DFT results

HSE06 run on Zn2SnO4 [P4122], interstitial Ar (remark: the guest may have taken a host atom's site) finished: nearest-neighbour Ar–Zn distance, charge state +2 = 2.57 angstrom